compound, symmetry, theory, V/N [Å³/atom]
Li2CdGeSe2Te2, Fmm2, DFT (LDA), 25.9
V5Pd, Cmmm, PET-MAD-S 1.6 (machine-learned potential), 13.5